First-principles data

1. Sn-doped Pbcn HfO<sub>2</sub> (6.25 cat.% Sn), clamped to the polar phase's (111) plane at +2% biaxial strain, in its own lowest orientation, one quasi-random Hf30Sn2O64 cell: r²SCAN+rVV10 V/N<sub>cation</sub> 35.72 Å3, average in-plane normal stress, (σ<sub>1</sub> + σ<sub>2</sub>)/2, tension positive 0.5 GPa
2. planar-constrained hexagonal h-Al<sub>0.75</sub>Sc<sub>0.25</sub>N with 2.08% of the cations replaced by Mg and 2.08% by Zr, stress-free, one quasi-random Al34Sc12ZrMgN48 cell: r²SCAN+rVV10 V/N<sub>cation</sub> 21.50 Å3, c-to-a ratio 1.255
3. Mg and Ti co-doped wurtzite AlN (16.7% and 16.7% of cation sites, respectively), (0001) film at 0% biaxial strain, one quasi-random Al32Mg8Ti8N48 cell, uniform polarization reversal through the layered hexagonal structure: r²SCAN+rVV10 transition-state volume per cation 19.36 Å3, axial ratio c/a at the transition state 1.383, calculated energy gap (at the transition state) 0.64 eV
4. polar orthorhombic (Pca21) Hf<sub>0.5</sub>Zr<sub>0.5</sub>O<sub>2</sub> with Y on 3.12% of the cation sites and P on 3.12% of the cation sites, stress-free, one quasi-random Hf15Zr15YPO64 cell, uniform polarization reversal with oxygen crossing the cation planes, through Pbcm: r²SCAN+rVV10 transition-state volume per cation 32.97 Å3, calculated energy gap (at the transition state) 4.09 eV
5. Ga/Lu co-doped rocksalt AlN with 12.5% Ga and 12.5% Lu on the cation sites, stress-free, one quasi-random Al36Ga6Lu6N48 cell: r²SCAN+rVV10 V/N<sub>cation</sub> 18.16 Å3
6. polar orthorhombic (Pca21) Hf0.25Zr0.75O2 with Ti on 6.25% of the cation sites, stress-free, one quasi-random Zr23Hf7Ti2O64 cell: r²SCAN+rVV10 V/N<sub>cation</sub> 33.43 Å3, mean polar shift of the anions from ideal fluorite positions 0.281 angstrom
7. polar orthorhombic HfO<sub>2</sub> (No. 29) with 3.12% of the anions replaced by N and 1.56% of the O sites vacant to balance charge, (001) film at 0% biaxial strain, Hf32O61N2 cell, uniform polarization reversal with the polar and spacer layers swapping roles: r²SCAN+rVV10 transition-state volume per cation 33.25 Å3, calculated energy gap (at the transition state) 4.04 eV
8. polar orthorhombic (Pca21) Hf0.5Zr0.5O2 with La on 3.12% of the cation sites and P on 3.12% of the cation sites, stress-free, one quasi-random Hf15Zr15LaPO64 cell, uniform polarization reversal through the tetragonal structure: r²SCAN+rVV10 transition-state volume per cation 34.13 Å3, calculated energy gap (at the transition state) 4.50 eV
9. Pca2₁ HfO<sub>2</sub> with 6.25% Ho on cation sites, compensated by vacancies on 1.56% of O sites, stress-free, one quasi-random Hf30Ho2O63 cell, uniform polarization reversal with oxygen crossing the cation planes, through Pbcm: r²SCAN+rVV10 (remark: 4f levels left out) transition-state volume per cation 32.75 Å3, calculated energy gap (at the transition state) 3.74 eV
10. Be-doped wurtzite ZnO with Be on 25% of cation sites, (0001) film at -2% biaxial strain, one quasi-random Zn36Be12O48 cell, lowest unconstrained path found for polarization reversal in 48 formula units: r²SCAN+rVV10 transition-state volume per cation 20.58 Å3, axial ratio c/a at the transition state 1.714, calculated energy gap (at the transition state) 2.05 eV
11. polar orthorhombic (Pca21) ZrO<sub>2</sub> with La on 6.25% of the cation sites and Nb on 6.25% of the cation sites, (001) film at 0% biaxial strain, one quasi-random Zr28La2Nb2O64 cell, uniform polarization reversal through the tetragonal structure: r²SCAN+rVV10 transition-state volume per cation 34.58 Å3, calculated energy gap (at the transition state) 3.75 eV
12. Ca-doped wurtzite ZnO with Ca on 25% of cation sites, (0001) film at +1% biaxial strain, one quasi-random Zn36Ca12O48 cell, uniform polarization reversal through the layered hexagonal structure: r²SCAN+rVV10 transition-state volume per cation 23.91 Å3, axial ratio c/a at the transition state 1.400, calculated energy gap (at the transition state) 2.16 eV
13. Pca2₁ Hf<sub>0.5</sub>Zr<sub>0.5</sub>O<sub>2</sub> with 12.5% Al on cation sites, compensated by vacancies on 3.12% of O sites, clamped to the polar phase's (001) plane at 0% biaxial strain, in its own lowest orientation, one quasi-random Hf14Zr14Al4O62 cell: r²SCAN+rVV10 (remark: the best-oriented polar phase is strongly distorted) V/N<sub>cation</sub> 32.86 Å3, average in-plane normal stress, (σ<sub>1</sub> + σ<sub>2</sub>)/2, tension positive 0.2 GPa
14. layered hexagonal (held flat) AlN with Be on 8.33% of the cation sites and Ti on 8.33% of the cation sites, stress-free, one quasi-random Al40Be4Ti4N48 cell: r²SCAN+rVV10 V/N<sub>cation</sub> 19.39 Å3, c-to-a ratio 1.279
15. zinc blende GaN with Zn on 25% of the cation sites and Mo on 8.33% of the cation sites, stress-free, one quasi-random Ga32Zn12Mo4N48 cell: r²SCAN+rVV10 V/N<sub>cation</sub> 23.31 Å3
16. sphalerite-structure AlN:(Li,Hf) with 8.33 at.% Li and 16.7 at.% Hf relative to all cations, stress-free, one quasi-random Al36Hf8Li4N48 cell: r²SCAN+rVV10 V/N<sub>cation</sub> 22.43 Å3
17. zinc blende Al0.75Sc0.25N with C on 4.17% of the anion sites and O on 4.17% of the anion sites, stress-free, one quasi-random Al36Sc12C2N44O2 cell: r²SCAN+rVV10 V/N<sub>cation</sub> 22.73 Å3
18. wurtzite GaN with Ca on 8.33% of the cation sites and Hf on 8.33% of the cation sites, (0001) film at +2% biaxial strain, one quasi-random Ga40Ca4Hf4N48 cell, uniform polarization reversal through the layered hexagonal structure: r²SCAN+rVV10 transition-state volume per cation 23.10 Å3, axial ratio c/a at the transition state 1.448, calculated energy gap (at the transition state) 1.74 eV
19. polar orthorhombic (Pca21) HfO<sub>2</sub> with Si on 6.25% of the cation sites and Ti on 6.25% of the cation sites, stress-free, one quasi-random Hf28Si2Ti2O64 cell, uniform polarization reversal through the tetragonal structure: r²SCAN+rVV10 (remark: the polar phase is strongly distorted; the tetragonal structure is distorted) transition-state volume per cation 32.98 Å3, calculated energy gap (at the transition state) 3.51 eV
20. Sr and Zr co-doped wurtzite AlN (12.5% and 12.5% of cation sites, respectively), stress-free, one quasi-random Al36Sr6Zr6N48 cell, lowest unconstrained path found for polarization reversal in 48 formula units: r²SCAN+rVV10 transition-state volume per cation 24.51 Å3, axial ratio c/a at the transition state 1.629, calculated energy gap (at the transition state) 1.80 eV
21. zinc blende Zn0.67Mg0.33O with Ga on 4.17% of the cation sites and compensating vacancies on 2.08% of the cation sites, stress-free, one quasi-random Zn29Mg16Ga2O48 cell: r²SCAN+rVV10 V/N<sub>cation</sub> 23.42 Å3
22. antipolar orthorhombic (Pbca) HfO<sub>2</sub> doped with 6.25 cat.% Ba, charge-compensated by oxygen vacancies on 3.12% of the O sites, clamped to the polar phase's (001) plane at 0% biaxial strain, in its own lowest orientation, one quasi-random Hf30Ba2O62 cell: r²SCAN+rVV10 V/N<sub>cation</sub> 33.74 Å3, average in-plane normal stress, (σ<sub>1</sub> + σ<sub>2</sub>)/2, tension positive 1.5 GPa
23. Pca2₁ Hf<sub>0.5</sub>Zr<sub>0.5</sub>O<sub>2</sub> with 6.25% Gd on cation sites, compensated by vacancies on 1.56% of O sites, (001) film at +2% biaxial strain, one quasi-random Hf15Zr15Gd2O63 cell, uniform polarization reversal with the polar and spacer layers swapping roles: r²SCAN+rVV10 (remark: 4f levels left out) transition-state volume per cation 35.19 Å3, calculated energy gap (at the transition state) 3.76 eV
24. polar orthorhombic (Pca21) ZrO2 with Sr on 6.25% of the cation sites and Nb on 12.5% of the cation sites, stress-free, one quasi-random Zr26Nb4Sr2O64 cell, uniform polarization reversal with oxygen crossing the cation planes, through Pbcm: r²SCAN+rVV10 transition-state volume per cation 33.65 Å3, calculated energy gap (at the transition state) 3.04 eV
25. Al-P co-doped Pbcn HfO<sub>2</sub> (3.12 cat.% Al, 3.12 cat.% P), stress-free, one quasi-random Hf30AlPO64 cell: r²SCAN+rVV10 V/N<sub>cation</sub> 35.37 Å3
26. Pca2₁ ZrO<sub>2</sub> with 6.25% La on cation sites, compensated by vacancies on 1.56% of O sites, clamped to the polar phase's (111) plane at +2% biaxial strain, in its own lowest orientation, one quasi-random Zr30La2O63 cell: r²SCAN+rVV10 V/N<sub>cation</sub> 35.32 Å3, average in-plane normal stress, (σ<sub>1</sub> + σ<sub>2</sub>)/2, tension positive 5.6 GPa
27. planar-constrained hexagonal h-GaN with 8.33% of the cations replaced by Zn and 8.33% by Hf, clamped to the wurtzite phase's (0001) plane at +2% biaxial strain, one quasi-random Ga40Zn4Hf4N48 cell: r²SCAN+rVV10 V/N<sub>cation</sub> 22.60 Å3, c-to-a ratio 1.473, average in-plane normal stress, (σ<sub>1</sub> + σ<sub>2</sub>)/2, tension positive -7.6 GPa
28. Pca2₁ HfO<sub>2</sub> with 6.25% La on cation sites, compensated by vacancies on 1.56% of O sites, (111) film at +2% biaxial strain, one quasi-random Hf30La2O63 cell, uniform polarization reversal with the polar and spacer layers swapping roles: r²SCAN+rVV10 (remark: another path to the same state is lower) transition-state volume per cation 35.68 Å3, calculated energy gap (at the transition state) 4.14 eV
29. Pca2₁ HfO<sub>2</sub> with 6.25% Y on cation sites, compensated by vacancies on 1.56% of O sites, (001) film at -1% biaxial strain, one quasi-random Hf30Y2O63 cell, uniform polarization reversal with oxygen crossing the cation planes, through Pbcm: r²SCAN+rVV10 transition-state volume per cation 32.56 Å3, calculated energy gap (at the transition state) 3.80 eV
30. Pca2₁ HfO<sub>2</sub> with 6.25% Nd on cation sites, compensated by vacancies on 1.56% of O sites, clamped to the polar phase's (111) plane at 0% biaxial strain, in its own lowest orientation, one quasi-random Hf30Nd2O63 cell: r²SCAN+rVV10 V/N<sub>cation</sub> 33.70 Å3, average in-plane normal stress, (σ<sub>1</sub> + σ<sub>2</sub>)/2, tension positive 0.2 GPa
31. rock salt Zn0.67Mg0.33O with S on 2.08% of the anion sites, stress-free, one quasi-random Zn32Mg16O47S cell: r²SCAN+rVV10 V/N<sub>cation</sub> 19.27 Å3
32. antipolar orthorhombic (Pbca) Hf<sub>0.5</sub>Zr<sub>0.5</sub>O<sub>2</sub> doped with 3.12 cat.% Zn, charge-compensated by oxygen vacancies on 1.56% of the O sites, clamped to the polar phase's (111) plane at +2% biaxial strain, in its own lowest orientation, one quasi-random Zr16Hf15ZnO63 cell: r²SCAN+rVV10 V/N<sub>cation</sub> 34.22 Å3, average in-plane normal stress, (σ<sub>1</sub> + σ<sub>2</sub>)/2, tension positive 8.4 GPa